{"compound": "Si DB with Si_2O backbonding near the SiO₂/Si(001) interface", "system": "1.2 Å into the Si from interface 1, total charge 0, reaction: Si-H + H′2 → Si-H′ + HH′", "method": "RPBE", "remark": "one path at one site in one model; the same calculation in HSE06 missed its lab check", "energy of the initial state relative to the neutral passivated site alone and H2 in the gas [eV]": 0.09, "energy of the transition state relative to the neutral passivated site alone and H2 in the gas [eV]": 2.24, "energy of the final state relative to the neutral passivated site alone and H2 in the gas [eV]": 0.90}
{"compound": "threefold-coordinated N with a dangling bond (bonded to two Al and one Ga) near Si₃N₄/Al₀.₂₅Ga₀.₇₅N interfaces on polar Al₀.₂₅Ga₀.₇₅N faces", "system": "0.8 Å into the Al0.25Ga0.75N from interface 2, the N face, (000-1), of Al0.25Ga0.75N against Si3N4, total charge 0, reaction: N-H + H′2 → N-H′ + HH′", "method": "r2SCAN", "remark": "one path at one site in one model; an end point may not be fully relaxed; not checked against measurements", "energy of the initial state relative to the neutral passivated site alone and H2 in the gas [eV]": 0.35}
{"compound": "an N dangling bond (backed by two Si and one Ga) near the interface of Si3N4 on the polar faces of GaN", "system": "1.1 Å into the amorphous Si3N4 from interface 1, the Ga face, (0001), of GaN against Si3N4, total charge 0, reaction: N-H + H′2 → N-H′ + HH′", "method": "HISS", "remark": "one path at one site in one model; not checked against measurements", "energy of the initial state relative to the neutral passivated site alone and H2 in the gas [eV]": 0.91, "energy of the transition state relative to the neutral passivated site alone and H2 in the gas [eV]": 4.01, "energy of the final state relative to the neutral passivated site alone and H2 in the gas [eV]": 0.91}
{"compound": "trivalent Si center back-bonded to two Si atoms and one O atom near the interface of Si(001)/SiO₂/HfO₂", "system": "0.5 Å into the Si from interface 4, the lower (001) face of Si against SiO2, total charge 0, reaction: Si-H + H′2 → Si-H′ + HH′", "method": "HSE06", "remark": "one path at one site in one model; the reactants have a lower arrangement; this method missed its lab check", "energy of the initial state relative to the neutral passivated site alone and H2 in the gas [eV]": 0.52}
{"compound": "N dangling bond (backed by two Si) near the interface of Si₄O₅N₂ on Si(001)", "system": "3.7 Å into the amorphous Si4O5N2 from interface 2, total charge 0, reaction: N-H + H′2 → N-H′ + HH′", "method": "r2SCAN", "remark": "one path at one site in one model; not checked against measurements", "energy of the initial state relative to the neutral passivated site alone and H2 in the gas [eV]": -0.03, "energy of the transition state relative to the neutral passivated site alone and H2 in the gas [eV]": 3.24, "energy of the final state relative to the neutral passivated site alone and H2 in the gas [eV]": 0.11}